r²SCAN+SOC run on BaIrCu (C2/m), (100) surface, 15.9 Å film (remark: doubtful: it includes the strain energy of another functional's geometry) finished: E_surf = 0.61 J/m^2
HSE run on Ta5NbC3 (P3m1), Mo substituting for Ta (site 4 of 5), 1 in 20 finished: near-Fermi-level density of states (DOS, window half-width ≈ 0.4 eV) = 0.233 states/eV per atom
HISS run on Ta3WC3 (R3m) finished: computed E_g = 0.00 eV
HSE run on Cs2NbSeCl5 (I4mm), (100) surface, 14.6 Å film finished: computed direct gap E_g,dir = 2.769 eV
GGA-PBEsol run on SnZr2STe4Se (Cm) finished: density ρ = 6.080 g cm⁻³, mean NN distance = 2.730 Å, length of lattice vector a = 20.80 Å, b lattice parameter = 3.766 Å, c-axis lattice parameter = 6.434 Å, conventional unit cell angle β = 90.01 deg
r²SCAN run on (001)-oriented HfNi4P2 surface (P42/mnm), 8.8 Å thick film finished: near-Fermi-level density of states (DOS, window half-width ≈ 0.2 eV) = 0.703 states/eV per atom
rMS-RPBEl run on Mg2Cd3S4Te (R3m), neutral interstitial magnesium, 40-atom host supercell finished: computed largest energy gap near the Fermi level = 1.610 eV, computed HOMO-LUMO gap = 0.000 eV
PET-OMat-S (machine-learned potential) run on WPd4 (I4/m) finished: Voigt–Reuss–Hill shear modulus = 79.05 GPa, Young's modulus (Voigt–Reuss–Hill average) = 209.8 GPa, elastic constant C11 = 284.5 GPa, elastic constant C12 = 134.5 GPa, elastic constant C13 = 178.3 GPa, elastic constant C33 = 269.1 GPa
HSE run on barium disilicide (BaSi2) (P6/mmm), gold incorporated on the silicon sublattice, x_Au = 6.25% finished: near-Fermi-level density of states (DOS, window half-width ≈ 0.4 eV) = 0.405 states/eV per atom
r²SCAN run on Ge5C3 (I-42m) finished: m_h* (harmonic average over directions) = 0.232 m_0, Voigt–Reuss–Hill shear modulus = 114.7 GPa, Young's modulus (Voigt–Reuss–Hill average) = 270.2 GPa, elastic constant C11 = 254.9 GPa, elastic constant C12 = 81.00 GPa, elastic constant C13 = 84.69 GPa
HISS run on SrYCr2O8 (I-4m2) finished: largest local magnetic moment (spin contribution) = 0.818 μ_B
vdW-DF-C09 run on (101)-oriented Cr2Rh3Zn surface (P4/mmm), 8.5 Å thick film finished: magnetization M = 0.94 μ_B/atom
HSE run on γ′-Pt3Al finished: near-Fermi-level density of states (DOS, window half-width ≈ 0.2 eV) = 0.554 states/eV per atom, average electron speed at the Fermi level = 4.642 10⁵ m/s
r²SCAN+rVV10 run on beta-cobalt pyrophosphate finished: largest local magnetic moment (spin contribution) = 2.688 μ_B
GGA-PBEsol run on In4NPAs2 (P-42m), sulfur incorporated on the arsenic sublattice, 1 out of 8 finished: near-Fermi-level density of states (DOS, window half-width ≈ 0.4 eV) = 0.100 states/eV per atom
WC run on BaAgI3 (C2/m), neutral missing barium atom, 30-atom host supercell (remark: doubtful) finished: total spin magnetic moment of the cell = 0.330 μ_B, largest local magnetic moment (spin contribution) = 0.149 μ_B
GGA-PBEsol run on MgHgZn4S6 (P3m1), neutral antisite magnesium on the zinc sublattice (site 1 of 4), 36-atom simulation cell, with respect to the elemental phases finished: ΔE_f = -1.20 eV
r²SCAN run on Cs2Ni3S4 (Amm2) finished: length of lattice vector a = 30.56 Å, b lattice parameter = 5.845 Å, c-axis lattice parameter = 10.13 Å
PET-OMat-S (machine-learned potential) run on SrHf2N3 (Immm), neutral interstitial hafnium, 30-atom simulation cell, with respect to the elemental phases finished: ΔE_f = 5.96 eV
LDA run on Ga4P3Sb (I-42m), neutral missing antimony atom, 32-atom simulation cell, with respect to the elemental phases (remark: doubtful: it includes the strain energy of another functional's geometry) finished: ΔE_f = 3.20 eV
GGA-PBEsol run on RbMn3Cr2S8 (C2/m) finished: near-Fermi-level density of states (DOS, window half-width ≈ 0.4 eV) = 0.538 states/eV per atom, spin polarisation near the Fermi level = -31.39 %, largest local magnetic moment (spin contribution) = 2.731 μ_B, mixing enthalpy with respect to C2/m RbCr5S8 and C2/m RbMn5S8 = 8.533 meV per atom
SevenNet-l3i5 (machine-learned potential) run on (010)-oriented Sc2AlNbO7 surface (Cm), 4.4 Å thick film finished: E_surf = 1.24 J/m^2
PET-OMAD-S (machine-learned potential) run on Ca8PdAu5 (I-4), neutral N interstitial, 28-atom cell, from the pure elements finished: ΔE_f = -0.74 eV
SOGGA run on In3Ga3P4Sb2 (Pmm2) finished: computed HOMO-LUMO gap = 0.063 eV
r²SCAN run on Fe2NiGa (I4/mmm), (100) surface, 6.9 Å film (remark: doubtful: it includes the strain energy of another functional's geometry) finished: E_surf = 2.01 J/m^2
GGA-PBEsol run on Co2Cu2Ag3Al (P4mm) (remark: doubtful: the cell and its end members may not have kept one structure) finished: mixing enthalpy with respect to Pmm2 Co2Cu5Al and Pmm2 Co2Ag5Al = 44.86 meV per atom
mBEEF run on layered LiRhO2 (R-3m), Cd substituting for Li, 1 in 13 (remark: doubtful: the moment doesn't fit the electron count, so bands are partly filled on this k-mesh) finished: computed largest energy gap near the Fermi level = 1.714 eV, computed HOMO-LUMO gap = 0.000 eV
DD-r²SCANH run on scheelite zirconium germanate, cobalt incorporated on the zirconium sublattice, x_Co = 25% finished: computed largest energy gap near the Fermi level = 3.299 eV, computed HOMO-LUMO gap = 2.459 eV, total spin magnetic moment of the cell = 5 μ_B, largest local magnetic moment (spin contribution) = 3.420 μ_B
HSE run on LuScO2 (R-3m) finished: computed largest energy gap near the Fermi level = 0.632 eV
DD-RSH-CAM run on Hf3ZrO8 (C2/m), neutral missing hafnium atom (site 2 of 2), 36-atom host supercell finished: computed HOMO-LUMO gap = 4.089 eV, total spin magnetic moment of the cell = 4 μ_B, largest local magnetic moment (spin contribution) = 0.891 μ_B
HISS run on KCu3Se2 (C2/m), nickel incorporated on the copper sublattice (9-fold site), 1 out of 18 finished: computed largest energy gap near the Fermi level = 1.427 eV, computed HOMO-LUMO gap = 1.427 eV, total spin magnetic moment of the cell = 1 μ_B, largest local magnetic moment (spin contribution) = 0.919 μ_B
HSE run on ZnCr2SnO6 (R3), fluorine incorporated on the oxygen sublattice (site 2 of 2), 1 out of 24 finished: computed largest energy gap near the Fermi level = 1.793 eV, computed HOMO-LUMO gap = 0.114 eV, total spin magnetic moment of the cell = 25 μ_B, largest local magnetic moment (spin contribution) = 3.139 μ_B